{"compound": "monoclinic ZrO2", "space_group": "P21/c", "system": "Cl on O's site next to Mg on Zr's site, charge 0, spin 1/2, on the O site with 3 Zr at a mean 2.09 Å, about C1 symmetry, nucleus: Zr with 7 O at 2.09 to 2.21 Å and 1 Cl at 3.26 Å, 2.14 Å from the atom with the most spin", "method": "HSE06", "remark": "this charge is never the stable one; the isotropic part is numerically unsure by about 3 MHz; the isotropic part lacks core polarization", "principal ⁹¹Zr hyperfine value (smallest in size) [MHz]": 10.6, "principal ⁹¹Zr hyperfine value (middle in size) [MHz]": 11.9, "principal ⁹¹Zr hyperfine value (largest in size) [MHz]": 12.7}
{"compound": "HfZrO4 (hafnium zirconium oxide)", "space_group": "No. 7", "system": "strontium-yttrium pair (SrHf–YHf), polar orthorhombic phase, Hf and Zr in alternate (001) planes, charge 0, spin 1/2, about C1 symmetry, nucleus: Zr with 7 O at 2.08 to 2.30 Å, 2.11 Å from the atom with the most spin", "method": "HSE06", "remark": "a lower, rearranged state exists; the isotropic part is numerically unsure by about 3 MHz; the isotropic part lacks core polarization", "principal ⁹¹Zr hyperfine value (smallest in size) [MHz]": 11.2, "principal ⁹¹Zr hyperfine value (middle in size) [MHz]": 11.3, "principal ⁹¹Zr hyperfine value (largest in size) [MHz]": 12.5}